Q: What does HSE06 give for a (100)-oriented monoclinic Al8 Mo2 Nb1 surface (C2/m) (4.5-Å-thick slab)?
A: The work function is 4.11 eV.

Q: What does HSE06 give for a Mg_Ni center (site 1 of 2) in rhombohedral Ni4 O8 Sr1 (R-3m) (with 6.25% magnesium)?
A: The net spin moment of the cell is 6 μB and the largest spin moment on one atom is 1.671 μB.

Task: estimate the BLYP result for a Sb_Si center in orthorhombic Ba2SiS4 (barium orthothiosilicate) (Ama2) (site fraction 1/4) (remark: doubtful: it includes the strain energy of another functional's geometry).
Answer: substitution energy 2.46 eV

Q: What does PBEsol give for the (110) surface of AuCu3 (Pmmm) (8.6 Å film)?
A: The density of states within about 0.2 eV of the Fermi level is 0.315 states/eV per atom.

Task: estimate the HSE06 result for a neutral Bi_Te center (next to 1 Bi and 5 In) in tetragonal Bi1 In3 Te4 (I4/mmm) (32-atom host supercell).
Answer: density of states within about 0.4 eV of the Fermi level 0.403 states/eV per atom

Task: estimate the PBEsol result for the (100) surface of WRuO4 (Cmmm) (6.8 Å film).
Answer: work function 5.69 eV

Q: What does PBEsol give for a Ge_Al center in magnesium aluminium oxide spinel (site fraction 1/16)?
A: The substitution energy is 5.77 eV.

Task: estimate the PBEsol result for LaPtSi2 (Cmcm).
Answer: formation energy -1.09 eV/atom

Task: estimate the MGGAC result for a (110)-oriented tetragonal Cu1 Hf1 Pd1 Ti1 surface (P4mm) (4.5-Å-thick slab).
Answer: density of states within about 0.2 eV of the Fermi level 0.761 states/eV per atom

Q: What does SevenNet-l3i5 (machine-learned potential) give for rhombohedral Ir2 Pd1 Sn4 (R-3m)?
A: The bulk modulus is 100 GPa.

Task: estimate the vdW-DF3-opt2 result for a (100)-oriented tetragonal N2 Sr1 Ti1 surface (P4/nmm) (13.5-Å-thick slab) (remark: doubtful: it includes the strain energy of another functional's geometry).
Answer: surface energy 1.45 J/m2

Q: What does r2SCAN+D3(BJ)-ATM give for monoclinic Mg1 Sc5 Se6 (C2/m)?
A: The density of states within about 0.4 eV of the Fermi level is 0.547 states/eV per atom.